Calculated properties

| Crystal | Space group | Theory | Remark | Result |
|---|---|---|---|---|
| Sn2TiC3 | #186 | PET-MAD-S 1.6+D3(BJ) (machine-learned potential) | - | second-order elastic constant C44 56.26 GPa; Poisson's ratio (Voigt–Reuss–Hill average) 0.294; aggregate compressional wave velocity V_P 6.382 km s⁻¹; transverse elastic wave velocity in the polycrystal 3.449 km s⁻¹; Θ_D (elastic) 465.5 K |
| CsNa2LaCl6 | R3 | PET-OMAD-S (machine-learned potential) | - | second-order elastic constant C44 7.93 GPa; Poisson's ratio (Voigt–Reuss–Hill average) 0.307; aggregate compressional wave velocity V_P 2.859 km s⁻¹; transverse elastic wave velocity in the polycrystal 1.508 km s⁻¹; Θ_D (elastic) 161.8 K |
| LiK2P | #160 | PET-MAD-S 1.6 (machine-learned potential) | doubtful: it relaxed to a cell whose proportions differ from the given one's by over 8% | second-order elastic constant C44 9.87 GPa; Poisson's ratio (Voigt–Reuss–Hill average) 0.182; aggregate compressional wave velocity V_P 3.920 km s⁻¹; transverse elastic wave velocity in the polycrystal 2.445 km s⁻¹; Θ_D (elastic) 262.1 K |
| ZnYScAl | F-43m | HISS | - | second-order elastic constant C44 82.08 GPa; Poisson's ratio (Voigt–Reuss–Hill average) 0.217; aggregate compressional wave velocity V_P 5.644 km s⁻¹; transverse elastic wave velocity in the polycrystal 3.393 km s⁻¹; Θ_D (elastic) 404.5 K |
| InSnPSe | #156 | PET-OMAD-S+D3(BJ) (machine-learned potential) | - | second-order elastic constant C44 28.47 GPa; Poisson's ratio (Voigt–Reuss–Hill average) 0.260 |
| ZnAu2TiLa | #119 | SevenNet-l3i5 (machine-learned potential) | - | second-order elastic constant C44 19.72 GPa; Poisson's ratio (Voigt–Reuss–Hill average) 0.399 |
| In2Cu3 | #164 | MACE-MPA-0 (machine-learned potential) | - | second-order elastic constant C44 28.10 GPa; Poisson's ratio (Voigt–Reuss–Hill average) 0.420; aggregate compressional wave velocity V_P 3.498 km s⁻¹; transverse elastic wave velocity in the polycrystal 1.302 km s⁻¹; Θ_D (elastic) 170.0 K |
| GaGeSb | #164 | SevenNet-l3i5 (machine-learned potential) | - | second-order elastic constant C44 16.36 GPa; Poisson's ratio (Voigt–Reuss–Hill average) 0.328; empirically estimated Vickers hardness 2.432 GPa; aggregate compressional wave velocity V_P 3.432 km s⁻¹; transverse elastic wave velocity in the polycrystal 1.738 km s⁻¹; Θ_D (elastic) 192.4 K |
| In2Cu3Mg | #164 | MACE-MPA-0 (machine-learned potential) | - | second-order elastic constant C44 13.11 GPa; Poisson's ratio (Voigt–Reuss–Hill average) 0.419; aggregate compressional wave velocity V_P 3.532 km s⁻¹; transverse elastic wave velocity in the polycrystal 1.320 km s⁻¹; Θ_D (elastic) 174.7 K |
| AgSr2O2I | #166 | PET-MAD-S 1.6 (machine-learned potential) | - | second-order elastic constant C44 15.41 GPa; Poisson's ratio (Voigt–Reuss–Hill average) 0.324; aggregate compressional wave velocity V_P 3.942 km s⁻¹; transverse elastic wave velocity in the polycrystal 2.010 km s⁻¹; Θ_D (elastic) 230.1 K |
| In4AlSb5 | I-4m2 | DFT (PBEsol) | - | second-order elastic constant C44 27.67 GPa; Poisson's ratio (Voigt–Reuss–Hill average) 0.290; empirically estimated Vickers hardness 3.250 GPa; aggregate compressional wave velocity V_P 3.666 km s⁻¹; transverse elastic wave velocity in the polycrystal 1.993 km s⁻¹; Θ_D (elastic) 205.2 K |
| MgZrIrTl | F-43m | DFT-LDA | - | second-order elastic constant C44 84.32 GPa; Poisson's ratio (Voigt–Reuss–Hill average) 0.386 |
| AgAlSiO4 | I-4 | PET-OMAD-S (machine-learned potential) | - | second-order elastic constant C44 37.94 GPa; Poisson's ratio (Voigt–Reuss–Hill average) 0.324; aggregate compressional wave velocity V_P 5.455 km s⁻¹; transverse elastic wave velocity in the polycrystal 2.784 km s⁻¹; Θ_D (elastic) 392.1 K |
| GaNiIr2 | #123 | PET-OMat-S (machine-learned potential) | - | second-order elastic constant C44 141.9 GPa; Poisson's ratio (Voigt–Reuss–Hill average) 0.348; aggregate compressional wave velocity V_P 4.623 km s⁻¹; transverse elastic wave velocity in the polycrystal 2.232 km s⁻¹; Θ_D (elastic) 314.4 K |
| Mn3V2 | #139 | PET-OMat-S (machine-learned potential) | - | second-order elastic constant C44 90.70 GPa; Poisson's ratio (Voigt–Reuss–Hill average) 0.271; aggregate compressional wave velocity V_P 6.625 km s⁻¹; transverse elastic wave velocity in the polycrystal 3.714 km s⁻¹; Θ_D (elastic) 542.0 K |
| Au4W | #166 | EAM (force field) | - | second-order elastic constant C44 23.01 GPa; Poisson's ratio (Voigt–Reuss–Hill average) 0.413; aggregate compressional wave velocity V_P 3.326 km s⁻¹; transverse elastic wave velocity in the polycrystal 1.280 km s⁻¹; Θ_D (elastic) 167.4 K |
| Au3RbS2 | #164 | PET-MAD-S 1.6+D3(BJ) (machine-learned potential) | - | second-order elastic constant C44 10.89 GPa; Poisson's ratio (Voigt–Reuss–Hill average) 0.342; aggregate compressional wave velocity V_P 1.858 km s⁻¹; transverse elastic wave velocity in the polycrystal 0.910 km s⁻¹; Θ_D (elastic) 102.2 K |
| In2PSb | #160 | HSE06 hybrid DFT | - | second-order elastic constant C44 24.24 GPa; Poisson's ratio (Voigt–Reuss–Hill average) 0.280; empirically estimated Vickers hardness 4.153 GPa; aggregate compressional wave velocity V_P 4.140 km s⁻¹; transverse elastic wave velocity in the polycrystal 2.287 km s⁻¹; Θ_D (elastic) 243.7 K |
| PdTa2 | #129 | EAM (force field) | - | second-order elastic constant C44 82.33 GPa; Poisson's ratio (Voigt–Reuss–Hill average) 0.360; aggregate compressional wave velocity V_P 4.085 km s⁻¹; transverse elastic wave velocity in the polycrystal 1.910 km s⁻¹; Θ_D (elastic) 246.9 K |
| In2AgAsSe2 | #119 | DFT (PBEsol) | - | second-order elastic constant C44 22.42 GPa; Poisson's ratio (Voigt–Reuss–Hill average) 0.356; aggregate compressional wave velocity V_P 3.679 km s⁻¹; transverse elastic wave velocity in the polycrystal 1.739 km s⁻¹; Θ_D (elastic) 192.8 K |
| Zn3Pd2Mg | #191 | PET-OMat-S (machine-learned potential) | - | second-order elastic constant C44 34.22 GPa; Poisson's ratio (Voigt–Reuss–Hill average) 0.359; aggregate compressional wave velocity V_P 4.275 km s⁻¹; transverse elastic wave velocity in the polycrystal 2.006 km s⁻¹; Θ_D (elastic) 263.6 K |
| MnFe2Pd3 | P4/mmm | PET-OMat-S (machine-learned potential) | not the ground state | second-order elastic constant C44 87.38 GPa; Poisson's ratio (Voigt–Reuss–Hill average) 0.281; aggregate compressional wave velocity V_P 4.669 km s⁻¹; transverse elastic wave velocity in the polycrystal 2.576 km s⁻¹; Θ_D (elastic) 352.9 K |
| TaRh2Al3 | P4mm | MACE-MPA-0 (machine-learned potential) | - | second-order elastic constant C44 107.7 GPa; Poisson's ratio (Voigt–Reuss–Hill average) 0.349; aggregate compressional wave velocity V_P 5.398 km s⁻¹; transverse elastic wave velocity in the polycrystal 2.598 km s⁻¹; Θ_D (elastic) 355.5 K |
| Ru5Ge2Si3 | #123 | PET-OMAD-S (machine-learned potential) | - | second-order elastic constant C44 82.21 GPa; Poisson's ratio (Voigt–Reuss–Hill average) 0.314; aggregate compressional wave velocity V_P 6.233 km s⁻¹; transverse elastic wave velocity in the polycrystal 3.246 km s⁻¹; Θ_D (elastic) 462.6 K |